First-principles data

dissociative electron attachment to gas-phase ZrF4(C2H4) yielding ZrF3(C2H4)⁻ + F by r²SCAN-D4//ωB97X-D3(BJ) (remark: not checked against measurements) => thermodynamic threshold energy at 0 K 4.17 eV
PtSn4 in Ccce, r2SCAN-optimized geometry with lattice parameters c < a < b by DFT-r2SCAN => (ρ₀λ)_a, constant mean free path 27.1 ×10⁻¹⁶ Ω m², ρ₀λ product along b (constant mean free path approximation) 25.2 ×10⁻¹⁶ Ω m², ρ₀λ product along c (constant mean free path approximation) 23.3 ×10⁻¹⁶ Ω m², product of bulk resistivity and electron mean free path ρ0λ (constant λ, conductivity averaged over directions) 25.1 ×10⁻¹⁶ Ω m²
gas-phase ion-pair formation e⁻ + SiF3(SMe) → SiF2(SMe)⁺ + F⁻ + e⁻ by B2GP-PLYP-D3(BJ)//ωB97X-D3(BJ) (remark: not checked against measurements) => thermodynamic threshold energy at 0 K 10.94 eV
SiH2Cl2 on hydroxylated monoclinic ZrO2(-111) with 4.5 bridging OH per nm², coverage 0.75 per nm², reacted: split into SiH2 (on O) and 2 × Cl (on Zr), 2 Si-Cl bonds opened by HSE06-D3//r²SCAN+rVV10 (remark: not checked against measurements; other products may be lower) => reactive adsorption energy from the gas (negative if exothermic) -2.20 eV
PH3 adsorbed on Al/Rh-terminated RhAl(110) by optB88-vdW//rev-vdW-DF2 (remark: the same calculation in rev-vdW-DF2 missed its lab check) => ΔE_ads (negative for stable adsorption) -1.53 eV
the reaction BHBr* → BBr* + H* on Mo(321) by RPBE//rev-vdW-DF2 (remark: the barrier may be too low, as DFT didn't follow the whole path) => energy barrier for the surface reaction from the adsorbed initial state 0.27 eV
P6₃mc phase of GaN with 2.08% of its nitrogen atoms replaced by sulfur (9.2×10²⁰ cm⁻³), neutral dopants in a periodic supercell, undoped r2SCAN lattice parameters, without SOC by DFT-r2SCAN (remark: the same calculation in HSE06 missed its lab check) => free-carrier optical mass for light polarised along c (rigid-band host, equal electron concentration) 0.389 m_0, optical effective mass for E ⊥ c (pure host, rigid bands, equal electron count) 0.437 m_0
adsorbate layer of N(CH3)2 on TaSi2(10-12) with Si termination, lateral cell area: 1.53 nm² by optB88-vdW//rev-vdW-DF2 (remark: not checked against measurements) => mean formation energy per adsorbate at 0.7 per nm², referenced to CH4(g), NH3(g) and H2(g) 0.56 eV, mean formation energy per adsorbate at 1.3 per nm², referenced to CH4(g), NH3(g) and H2(g) 0.59 eV, mean formation energy per adsorbate at 2.0 per nm², referenced to CH4(g), NH3(g) and H2(g) 0.60 eV, mean formation energy per adsorbate at 2.6 per nm², referenced to CH4(g), NH3(g) and H2(g) 0.71 eV, mean formation energy per adsorbate at 3.9 per nm², referenced to CH4(g), NH3(g) and H2(g) 0.86 eV